## clean α-Al2O3(1-102) surface, surface Al atom (bonded to 5 O, and to O of the adsorbate; 0.2 Å below the adsorbate-free surface's top heavy atom; one of 2 alike) beside reacted acetic acid (split into C2H3O2 (on Al) and H (on O)), coverage 0.82 per nm²
r2SCAN ΔSCF on r2SCAN+rVV10 geometries results
remark: its calibration, in a metal, may not carry over; other products may be lower
Al 2p3/2 BE (vs. E_vac of the adsorbate-free surface, one-point calibration to experiment): 79.32 eV